hydroxylated (-111) surface of monoclinic ZrO2, with 4.5 bridging OH groups per nm², HfCl4 adsorbed on a full inhibitor layer of ethanol (bound by EtOH + OH* → C2H5O* + H2O; 4.5 per nm²), less one molecule per cell,, supercell area of 1.33 nm² | r2SCAN+rVV10 | shortest distance from the molecule's Cl to the surface's Zr 2.68 Å | shortest distance from the molecule's Hf to the surface's O 2.11 Å | shortest distance from the molecule's Hf to an inhibitor's O 2.09 Å | height of the precursor's Hf above the undisturbed layer's top heavy atom -1.2 Å | net Bader charge of the adsorbed molecule -0.17 e